First-principles data

Q: What does DFT (r2SCAN) give for cubic Cu₄ScY₃ in Im3̄m?
A: The mean density of states in a window of roughly ±0.2 eV centred on E_F is 0.601 states/eV per atom.